Computed values

[vdW-DF] anatase TiO2 (I41/amd), neutral O vacancy, 30-atom cell, O-rich (remark: doubtful: it includes the strain energy of another functional's geometry): E_form = 5.27 eV
[PBE] PbSi5C6 (P3m1, #156), neutral antisite Pb on the Si sublattice (site 5 of 5), supercell size: 36 atoms, reference: pure elements: E_form = 3.94 eV
[PBEsol+D3(BJ)] eta2-CuAl (C2/m, #12), neutral antisite Cu on the Al sublattice (next to 5 Al and 6 Cu), Al-rich case, periodic cell with 30 atoms (remark: doubtful: it includes the strain energy of another functional's geometry): E_form = 1.05 eV
[revPBE+D3] Ga5AlAs6 (P3m1), neutral Al-on-Ga antisite (site 3 of 5), 36-atom cell, from the pure elements (remark: doubtful: it includes the strain energy of another functional's geometry): E_form = -0.25 eV